Calculated properties

## low-pressure Mg3BN3
DFT-HSE06 results
calculated band gap: 2.5 eV